Simulation summary

Crystal; Symmetry; Case; Method; Remark; Result
(001) face of bare monoclinic WO3; -; ordered monolayer of the amine C18H39N (R-NH2 → RNH2*, R = octadecyl); BEEF-vdW on rev-vdW-DF2 geometries; this kind of calculation missed its lab check; packing density with the lower energy per molecule (1.84 vs. 3.69) 3.69 molecules/nm²
W(110) (clean surface); -; "surface W atom (bonded to H and 10 W, and to Si of the adsorbate; level with the adsorbate-free surface's top heavy atom) beside reacted SiHCl3 (split into Cl2HSi (on W) and Cl (on W)), adsorbed at an areal density of 0.88/nm²"; r2SCAN on r2SCAN+rVV10 geometries; other products may be lower; "Bader atomic charge q(W) in the electronic ground state 0.11 e; Bader charge on W in the core-hole state, including the charge of the hole -0.54 e"
an isolated pair of neutral Cu and Sr atoms; -; lowest electronic state found; scalar-relativistic r2SCAN; -; "ΔE from the lowest to the next-lowest electronic configuration found at R = 0.4 Å 0.15 eV; ΔE from the lowest to the next-lowest electronic configuration found at R = 0.45 Å 0.80 eV; ΔE from the lowest to the next-lowest electronic configuration found at R = 0.5 Å 0.96 eV; ΔE from the lowest to the next-lowest electronic configuration found at R = 0.6 Å 0.10 eV; ΔE from the lowest to the next-lowest electronic configuration found at R = 0.7 Å 0.44 eV; ΔE from the lowest to the next-lowest electronic configuration found at R = 0.8 Å 0.51 eV"
the reaction Al(CH3)2* + MoOCl3* → Al(CH3)2Cl* + MoOCl2* on Mo(110); -; -; optB88-vdW//rev-vdW-DF2; this method puts whole depositions too far uphill; reaction energy with each species adsorbed separately 0.01 eV
surface-fluorinated monoclinic HfO2(-111) (F coverage: 18.3 atoms/nm²); -; "ligand transfer F* + SiCl4 → Cl* + SiFCl3, which hands Cl to a top Hf atom (originally bonded to 5 F and 3 O; already with 2 Cl in place of as many F; already 2.8 Å from its original site), surface area of 1.31 nm² per cell"; rev-vdW-DF2//r2SCAN+rVV10; "r2SCAN+rVV10 missed its lab check on barriers; a higher saddle may lie on the way; the barrier may be largely the molecule's release from another site; the starting surface has a lower form; the surface is metastable, as it has a lower form"; "activation barrier relative to the adsorbed state 1.00 eV; energy of the transition state relative to the isolated reactants 0.63 eV; transition-state energy relative to the adsorbed products 1.39 eV; overall activation barrier including product desorption (maximum energy increase from any state to a subsequent one) 1.00 eV"
gas-phase reaction TaEt5 + NH3 → TaEt4(NH2) + C2H6; -; -; ωB97M-V//PBE0-D3(BJ); not checked against measurements; "reaction enthalpy at 298 K -109.7 kJ mol⁻¹; ΔG (298 K, 1 bar) -118 kJ mol⁻¹; ΔG (500 K, 1 bar) -121 kJ mol⁻¹; ΔG (700 K, 1 bar) -124 kJ mol⁻¹"
SiH3 adsorbed on Ru(0001) precovered with 1.9 acac per nm²; -; 1.59 nm² cell, acac: acetylacetonate; rev-vdW-DF2; a bond is so stretched that an adsorbate may be little more than its pieces; "adsorbate net charge from Bader charge analysis 0.15 e; adsorption-induced work function change -0.13 eV; highest harmonic vibrational frequency of the adsorbate 2085 cm-1"
CN adsorbed on Rh(211); -; -; rev-vdW-DF2; -; "nearest-neighbour C_ads–Rh_surf distance 2.06 Å; nearest-neighbour N_ads–Rh_surf distance 2.06 Å; C-N bond length of the adsorbed species 1.29 Å"
gas-phase protolytic ligand exchange between TaCl5 and HN(CH3)2 forming Ta(N(CH3)2)Cl4 and HCl; -; -; transition-state theory with Eckart tunneling on CCSD(T)//ωB97X-D3(BJ); "the same calculation in ωB97M-V missed its lab check on rates; the pair may be trapped as a complex; its basis overbinds saddles with such heavy atoms, so the barrier is probably too low"; "log10 k at 100 °C (high-pressure limit, k in cm³ molecule⁻¹ s⁻¹) -18.4; log10 k at 200 °C (high-pressure limit, k in cm³ molecule⁻¹ s⁻¹) -17.5; log10 k at 300 °C (high-pressure limit, k in cm³ molecule⁻¹ s⁻¹) -16.9; log10 k at 400 °C (high-pressure limit, k in cm³ molecule⁻¹ s⁻¹) -16.4"
amorphous indium-gallium oxide (1:5 In:Ga); -; Ga atom (bonded to 4 O at 1.83 to 1.86 Å) (the highest in coupling of 3 such), sample 2, generated by quenching, no defect introduced; r2SCAN with semicore states; "such values missed their lab check; a learned potential made the glass"; ⁷¹Ga quadrupolar coupling constant C_Q 23.3 MHz
B-doped wurtzite GaN with B on 16.7% of cation sites; -; (0001)-oriented film at +3% biaxial strain, single Ga40B8N48 special quasirandom structure, monodomain; PBEsol; the same calculation in r2SCAN+rVV10 missed its lab check; piezoelectric strain coefficient d33,f of a clamped thin film, normal to the film plane 2.97 pm/V
bare Pt(111) slab; -; "reaction Ru(tmm)(CO)3 → C7H5O3Ru* + H* (by C-H scission; Ru(tmm)(CO)3 = tricarbonyl(trimethylenemethane)ruthenium) at a full inhibitor layer of butanethiol (bound by BuSH → C4H9S* + ½ H2; 5.4 per nm²), less one molecule per cell,, cell footprint 1.67 nm², gas pressure set to 10 Pa"; transition-state theory on r2SCAN+rVV10; "not checked against measurements; an unconfirmed saddle; with estimated vibrations"; "Arrhenius activation energy of the reaction from the adsorbed state at 250 °C 1.18 eV; lg(A/s⁻¹) for the forward reaction of the adsorbed reactant, T = 250 °C 11.8; log10 k_fwd (k_fwd in s⁻¹, adsorbed reactant) at 250 °C 0.4; log10 of the reverse rate constant in s⁻¹ at 250 °C 8.5; base-10 logarithm of the reactive sticking coefficient, 250 °C -12.8"
HfZrO4; Pc; F on O's site next to interstitial H, polar orthorhombic phase, Hf and Zr in alternate (001) planes, charge -2, at a 3-fold site of O, C1 symmetry, local vibrational mode: the 2nd highest of 3; HSE06 at r2SCAN's lattice; -; harmonic frequency calculated in the 96-atom host supercell with one k-point 1306 cm-1
Sc/Ta co-substituted Hf0.5Zr0.5O2 (monoclinic, P21/c) with cation fractions of 3.12% and 3.12%, respectively; -; no applied stress, one SQS realization with cell contents Hf15Zr15ScTaO64; r2SCAN+rVV10; not checked against measurements; ΔE relative to the polar Pca2_1 phase -39.5 meV per formula unit
hexagonal GaN; P63mc; V_N at the I2 basal-plane stacking fault on (0001), in the q = +1 charge state; PBEsol on r2SCAN geometries; not checked against measurements; "dopant segregation energy at the site closest to the fault plane, taken from the side of the polar fault with the lower dopant energy, negative values meaning segregation is favored 0.054 eV; dopant segregation energy at the most favorable site near the fault, taken from the side of the polar fault with the lower dopant energy, negative values meaning segregation is favored 0.022 eV"
amorphous InGaZnO4 (cooled at 3 K/ps); -; "O atom (bonded to 1 In, 1 Ga and 2 Zn; 3.36 Å from the defect) at interstitial H (charge +1; as a hydroxyl; nearest metals Ga at 2.3 Å, Ga at 2.7 Å, In at 2.8 Å, Zn at 2.9 Å and In at 3.0 Å)"; LAK on r2SCAN geometries; "such values missed their lab check; a learned potential made the glass; includes a lasting rearrangement of the glass"; ¹⁷O C_Q -2.51 MHz
Si(001)-(2×1) with all other surface sites capped by H; -; "reaction PH2* + H* → PH* + H2(g) (elimination from an adsorbed fragment; the group's H leaves with the other site's H, and its P atom bonds to that site) at neighbouring atoms of two dimers in one row (Ge-PH2 and Ge-H), A = 2.36 nm² per surface cell"; HSE06-D3(BJ)//r2SCAN+rVV10; not checked against measurements; "E_rxn to fully separated products 1.47 eV; energy of reaction to the adsorbed products (desorption not included) 1.39 eV; ΔE_des of the gaseous product 0.08 eV"
gas-phase dissociation MoCl(NCMe)2⁻ (rearranged) → Mo(NCMe)2 + Cl⁻; -; NCMe: acetonitrile; ωB97M-V//ωB97X-D3(BJ); "not checked against measurements; spin-contaminated"; dissociation energy at 0 K 2.75 eV
Si(100)-(2×1) with the dangling bond of every dimer atom saturated by one F; -; O atom (bonded to 2 Si of the surface) of reacted N2O (split into N2 (with no bond to the surface) and O (on Si)), adsorbed at an areal density of 0.85/nm²; r2SCAN+rVV10; other products may be lower; "distance from adsorbate O to the bonded surface Si atom 1.64 Å; vertical position with respect to the top non-H surface atom prior to adsorption -0.9 Å"
gas-phase reaction vtms → Si(CH2)(CH3)(CHCH2) + CH4; -; vtms: vinyltrimethylsilane, SiC5H12; CCSD(T)//PBE0-D3(BJ); the same calculation in ωB97M-V missed its lab check on main-group barriers; ΔH‡(298 K), single step 372.3 kJ mol⁻¹
cubic Cu; Fm-3m; [1-10]-oriented step edge on the (110) face, vicinal model: unreconstructed (7 7 -1), single-height steps, terrace width = 12.5 Å; RPBE on rescaled PBEsol geometries; "the same calculation in r2SCAN+rVV10 missed its lab check; not converged with the slab's thickness or the k-mesh"; "step energy per repeat unit along the edge -2 meV; step line energy -0.8 meV/Å"
HfO2(001) thin-film capacitor (polar Pca21 phase, VO2-terminated SrVO3(001) electrodes, short-circuited); -; 8 cation planes thick, cubic perovskite SrVO3 strained to fit the film, abrupt single-domain model, polarization counted from cubic fluorite, planes counted from the interface that the polarization points away from; r2SCAN+rVV10; "not checked against measurements; the electrode is strained by up to 7.2%; an electrode reconstructed"; "Fermi-level density of states of cation layer 1 0.043 per eV per cation; Fermi-level density of states of cation layer 2 0.0018 per eV per cation; Fermi-level density of states of cation layer 3 0.00016 per eV per cation; Fermi-level density of states of cation layer 4 1.4e-05 per eV per cation; Fermi-level density of states of cation layer 5 3.2e-05 per eV per cation; Fermi-level density of states of cation layer 6 0.00036 per eV per cation"
low-cristobalite SiO2(101) carrying 4.9 single silanol (≡Si–OH) sites per nm²; -; etch step (*O)3SiF + HF(g) + MeOH(g) → (*O)2SiF2 + *OH + CH3OH(g) (HF breaking the Si-O back bond, with MeOH as the proton's relay), simulation cell of 1.63 nm²; HSE06-D3(BJ)//r2SCAN+rVV10 with a ωB97M-V cluster correction; "not checked against measurements; a better way to the gas may need less"; E_des of the gaseous product 0.61 eV
bare Ru(0001) vs. a-SiO2 (4.1 OH/nm²); -; "initial uptake of tricarbonyl(1,3-cyclohexadiene)ruthenium after the inhibitor 3-hexyne (100 Pa; a layer with a one-molecule gap in each cell wherever it stays), gas-phase precursor at a pressure of 10 Pa"; transition-state theory on r2SCAN+rVV10 (no better than guessing on published processes); "this method missed its lab check on sticking probabilities; first steps on ideal surfaces, not a film's selectivity; one patch of a glass that a learned potential made; the limits are for a further step that takes 1 s or no time; the slab has a lower form; this approach missed its lab check on selectivity; uptake on Ru(0001) is rough; uptake on SiO2 may be too low"; "lower estimate of log10 of the relative uptake rate, Ru(0001) vs. SiO2, at T = 150 °C -0.9; lower estimate of log10 of the relative uptake rate, Ru(0001) vs. SiO2, at T = 250 °C -1.1; lower estimate of log10 of the relative uptake rate, Ru(0001) vs. SiO2, at T = 350 °C -1.2; upper limit of log10(R_Ru(0001)/R_SiO2) for uptake at 150 °C 6.9; upper limit of log10(R_Ru(0001)/R_SiO2) for uptake at 250 °C 7.6; upper limit of log10(R_Ru(0001)/R_SiO2) for uptake at 350 °C 5.8"
monoclinic ordered Sc0.125Al0.875N; Cm; phosphorus-for-scandium substitution, alloy with ordered site occupancies; HSE06; the host's gap may be too narrow; "(0/2+) defect level above the top of the valence band 4.26 eV; (0/2+) defect level below the bottom of the conduction band 1.12 eV"
gaseous N,N'-dimethylacetamidine (HMe-amd); -; N atom (bonded to H and 2 C), gas phase, single molecule; r2SCAN+rVV10; -; "bond length d(N-H) 1.00 Å; minimum N–C bond length 1.37 Å; N-C bond length (max) 1.45 Å"
gaseous MnBr(CO)2⁻; -; quartet, anion of: bromodicarbonylmanganese; ωB97X-D3(BJ); a ground state's spin is unsure; "net Hirshfeld charge on the Mn atom 0.03 e; net Hirshfeld charge on the Br atom -0.45 e; net Hirshfeld charge of each carbonyl (CO) ligand -0.29 e; integrated spin density on the Mn atom (Hirshfeld partitioning) 3.56; integrated spin density on the Br atom (Hirshfeld partitioning) 0.09; spin population of each coordinated CO from Hirshfeld analysis -0.32"
reaction in which water, assisted by HF, cleaves the B–F bond of [B(OH)3-F]⁻ in aqueous solution; -; 3 further explicit waters, etchant at 1 mol/L, a second alternative to the lowest path found, dissociative path; ωB97M-V/C-PCM//B3LYP-D4; this method missed its lab check; free energy of activation ΔG_act (25 °C, max. rise from reactants or any prior minimum) 42.6 kJ mol⁻¹
monoclinic ZrO2; P21/c; defect pair of hydrogen at an interstitial site and fluorine at an interstitial site, charge +1, spin 1/2, about C1 symmetry, nucleus: O with 3 Zr at 2.07 to 2.18 Å and 1 O at 2.25 Å, 2.25 Å from the atom with the most spin; DD-PBE0 on HSE06 geometries; -; "Fermi contact hyperfine coupling a_iso of ¹⁷O -48.3 MHz; anisotropic part b of the ¹⁷O hyperfine interaction (A∥ = a_iso + 2b) -34.1 MHz; electric quadrupole interaction constant eQV_zz/h of O-17 -3.02 MHz; N↑ − N↓ in the atom's Voronoi cell 0.203 electrons"
A15 Mo3Si; Pm-3n; r2SCAN-optimized geometry; HSE06 + Boltzmann transport with a constant mean free path; "the same calculation in r2SCAN missed its lab check; the mean Hall coefficient's sign depends on the scattering that is assumed"; 295 K ordinary Hall coeff. (low field, − for electrons, + for holes) -0.556 ×10⁻¹⁰ m³/C
YAG (Y3Al5O12); Ia-3d; B on Y's site; DD-RSH-CAM; -; "zero-phonon line (ZPL) for electron capture at q = +1 5.60 eV; Franck-Condon shift dFC for capture of an electron by a center of charge +1 1.64 eV; average phonon energy ⟨ħω⟩ for electron trapping at a defect of charge +1 66 meV; lower limit on the Huang–Rhys factor for electron capture by a center of charge +1 24.9; classical energy barrier to non-radiative electron capture by the defect in charge state +1 2.38 eV; emission peak energy for radiative electron capture in charge state +1 3.96 eV"
orthorhombic LaPtSi2; Cmcm; r2SCAN-optimized geometry with lattice parameters c < a < b; LAK; -; average Fermi velocity 7.46 ×10⁵ m/s